Computed values

At the PBEsol level, B1 silver(I) fluoride shows an average Fermi velocity of 2.145 10⁵ m/s.
According to r²SCAN, La2SnN2S2 [P-6m2] has a ρ_calc of 5.647 g/cm^3, an average nearest-neighbor distance of 2.509 angstrom, an a of 3.707 angstrom, a c of 12.08 angstrom and an average nearest-neighbor distance at the 3-coordinate Sn site of 2.140 angstrom.
At the LDA level, WGeSi [Cm] (+1% biaxial strain in the (001) plane) shows a computed energy gap of 0.0 eV.
At the LDA level, MoRe3 [I4/mmm] (remark: doubtful: it includes the strain energy of another functional's geometry) shows an E_form of 0.1 eV atom⁻¹.
At the PBEsol level, Zr2TiN3 [C2/m] shows a volume per atom of 11 Å³ per atom.
At the rigid-ion Morse (force field) level, CrFeO3 [R-3] (uniaxially strained by +2.4% along [0001]) shows a strain energy per atom of 4.446 meV per atom and a stress along the uniaxial loading direction (positive for tension) of 6.250 GPa.
According to PBEsol, Hf2VN3 [Immm] (ferromagnetic (001) planes stacked antiferromagnetically) has an electronic density of states near the Fermi level (within about 0.4 eV) of 0.489 states/eV per atom, a highest spin magnetic moment among all atomic sites of 0.779 μ_B and an energy relative to the solution obtained from ferromagnetic initial spins of 25.14 meV per V atom.
At the LAK level, Ga2AlSb3 [P63mc] shows a computed energy gap of 0.6 eV.